Task: estimate the PET-OMat-S (machine-learned potential) result for PtPd3GeSi3 [Pm, #6].
Answer: formation energy from the elements -0.53 eV/atom

Q: What does PBE give for NbPBr [P-6m2] (-1.5% biaxial strain in the (0001) plane)?
A: The calculated E_gap is 0.00 eV.